With AM05, we obtain for tetragonal FeNiPt (I4mm, No. 107) (+1.6% (110) biaxial strain) a theoretical bandgap of 0.0 eV.
Calculations on orthorhombic Br2CaClK (Cmcm, No. 63) with r2SCAN yield an atomic volume of 31 A^3/atom.
Calculations on orthorhombic AgCuLuZn3 (Amm2, No. 38) with r2SCAN yield an a of 4.285 Å, a unit-cell edge length b of 5.148 Å, a c-axis length of 8.899 Å, a mass per unit volume of 9.178 g/cc, a nearest-neighbor distance averaged over all atoms of 2.618 Å and a mean bond length at the Lu site for 18-fold coordination of 3.221 Å.
Calculations on orthorhombic C3SiSn2 (Imm2, No. 44) with PET-OMAD-S (machine-learned potential) yield a polycrystalline longitudinal elastic wave velocity vl of 6.854 km s⁻¹, a transverse wave speed cT in a polycrystalline solid of 4.005 km s⁻¹ and a Debye temperature from elastic constants of 550.7 K.
Calculations on Ni2AgGe (P4/mmm) with N12 (remark: doubtful: it relaxed to a cell whose proportions differ from the given one's by over 8%) yield a theoretical bandgap of 0.0 eV.
Calculations on triclinic As3GaIn5PSb2 (P1, No. 1) (+1.2% (010) biaxial strain) with r2SCAN (remark: without LO-TO splitting) yield a highest phonon wavenumber at q = 0 (without LO–TO splitting) of 299 1/cm.
With r2SCAN, we obtain for orthorhombic germania (Pna21, No. 33) a lowest ω_opt(Γ) (< 0 if imaginary) of 87.66 1/cm.
With HSE06, we obtain for tetragonal AgInMg2Se4 (I-42m, No. 121) (P = 2 GPa) a theoretical bandgap of 2.3 eV.
Calculations on trigonal Al2Fe3Ge (P-3m1, No. 164) (using the Fe3Al2Si cell parameters) with PBEsol (remark: without LO-TO splitting) yield a highest phonon wavenumber at q = 0 (without LO–TO splitting) of 407 1/cm.
With EAM (force field), we obtain for orthorhombic Co3CuTi4 (Pmmm, No. 47) (under +1.5% shear between [100] and [010]) (remark: without LO-TO splitting) a highest phonon wavenumber at q = 0 (without LO–TO splitting) of 306 1/cm.
With PBEsol, we obtain for tetragonal Ga2SSe2 (I41md, No. 109) an atomic volume of 27 A^3/atom.
Calculations on trigonal Mo3S6Te2Ti (P3m1, No. 156) (using the ZrMo3S6Te2 cell parameters) with r²SCAN+D3(BJ) yield a magnetization M of 0.0 μB/atom.
Calculations on rhombohedral ordered In0.6Al0.4As0.8Sb0.2 (R3m, No. 160) with PET-OMat-S (machine-learned potential) yield an atomic volume of 28 A^3/atom.
Calculations on pyrochlore Lu2Ge2O7 (Fd-3m) with HSE06 yield a theoretical Eg^dir of 5.493 eV.
Calculations on orthorhombic CoCu5 (Cmmm, No. 65) with HSE06 (remark: without LO-TO splitting) yield a highest phonon wavenumber at q = 0 (without LO–TO splitting) of 240 1/cm.
Calculations on FrLuS2 (P63/mmc) with PBEsol yield a B0 of 48 GPa.
Calculations on CGaMo2 MAX phase (P63/mmc, No. 194) with MS1 yield an atomic volume of 13 A^3/atom.
With r²SCAN+D3(BJ), we obtain for monoclinic ordered In0.25Al0.25Ga0.5Te0.25Se0.75 (Cm, No. 8) (-0.8% (100) biaxial strain) an a of 17.04 Å, a unit-cell edge length b of 3.859 Å, a c-axis length of 6.689 Å, a mass per unit volume of 4.916 g/cc, a nearest-neighbor distance averaged over all atoms of 2.510 Å and a shortest In–neighbor distance in the first coordination shell of 2.575 Å.
With r2SCAN, we obtain for cubic CaF6MgRb2 (Fm-3m, No. 225) (P = 4.5 GPa) a lowest ω_opt(Γ) (< 0 if imaginary) of 86.19 1/cm.
With WC, we obtain for WC-type zirconium monotelluride (uniaxial ε_[11-20] = +1.5%, ε⊥ = 0) a lowest ω_opt(Γ) (< 0 if imaginary) of 198.5 1/cm.
With PET-OMat-S (machine-learned potential), we obtain for tetragonal Ni5PSi (P4/mmm, No. 123) an elastic constant C44 of 116.0 GPa, a νH of 0.306, a polycrystalline longitudinal elastic wave velocity vl of 6.610 km s⁻¹, a transverse wave speed cT in a polycrystalline solid of 3.493 km s⁻¹ and a Debye temperature from elastic constants of 520.0 K.
With OFR2, we obtain for hexagonal N5Ta4V (P-6m2, No. 187) an average DOS within approximately ±0.2 eV of the Fermi level of 0.049 states/eV per atom.
Calculations on Y2PdN2 (I4/mmm) with HISS+SOC (remark: doubtful) yield a theoretical Eg^dir of 0.610 eV.
Calculations on cubic FeOSr3 (Pm-3m, No. 221) with r2SCAN yield an average DOS within approximately ±0.4 eV of the Fermi level of 1.273 states/eV per atom, a near-EF spin polarization of -58.12 % and a maximum atom-resolved spin moment of 3.223 Bohr magnetons.
With CAM-B3LYP, we obtain for TiSnPtS6 (P3m1) (+1.8% shear strain between [1-100] and [11-20]) a theoretical Eg^dir of 3.710 eV.
With rev-vdW-DF2, we obtain for TaPtAl (Imma) an average DOS within approximately ±0.2 eV of the Fermi level of 0.570 states/eV per atom.
With PBEsol, we obtain for D022 vanadium trialuminide (I4/mmm, No. 139) an atomic volume of 14 A^3/atom.
With LDA, we obtain for orthorhombic indium monosulfide (Pnnm, No. 58) ((010)-plane biaxial strain: -4.5%, cell clamped out of plane) (remark: doubtful: it relaxed to a cell whose proportions differ from the given one's by over 8%) a ΔE vs. the undeformed cell of 27.81 meV per atom and an average in-plane stress (σxx + σyy)/2 (tensile > 0) of -4.943 GPa.
With HSEsol, we obtain for tetragonal Mg3Pd4Ta (P4/mmm, No. 123) an atomic volume of 15 A^3/atom.
With HISS, we obtain for LiLu2RuO6 (P21/c) (-2.4% uniaxial strain along [010]) an atomic volume of 11 A^3/atom.
With r2SCAN, we obtain for trigonal Ag3AuInSn (P3m1, No. 156) a heat of formation of 0.1 eV per atom.
Calculations on tetragonal CaCoSn (P4/nmm, No. 129) with MACE-MPA-0 (machine-learned potential) yield an elastic constant C44 of 19.60 GPa, a νH of 0.263, a polycrystalline longitudinal elastic wave velocity vl of 3.820 km s⁻¹, a transverse wave speed cT in a polycrystalline solid of 2.166 km s⁻¹ and a Debye temperature from elastic constants of 254.3 K.